WMg3O6 [Pa-3]
functional: r2SCAN meta-GGA
ΔH_f: -2.7 eV/atom

Zr5RuSb2 [I4/mcm]
functional: r2SCAN meta-GGA
ΔH_f: -0.7 eV/atom

AlGaIr4Sc2 [P4/mmm]
functional: r2SCAN meta-GGA
ħω_p: 1.93 eV
rms electron group velocity at E_F: 5.42 ×10⁵ m/s
electrical resistivity times electron MFP: 76.9 ×10⁻¹⁶ Ω m²
minimum plasma frequency: 1.92 eV
maximum plasma energy ħω_p: 1.96 eV
ρλ product along the best axis: 74.2 ×10⁻¹⁶ Ω m²

Hf5Al [Cmmm]
functional: r2SCAN meta-GGA
imaginary part of the dielectric constant due to interband transitions at 0.5 eV: 70
imaginary part of the dielectric constant due to interband transitions at 0.75 eV: 55
imaginary part of the dielectric constant due to interband transitions at 1 eV: 47
imaginary part of the dielectric constant due to interband transitions at 1.25 eV: 42
imaginary part of the dielectric constant due to interband transitions at 1.5 eV: 32
imaginary part of the dielectric constant due to interband transitions at 2 eV: 20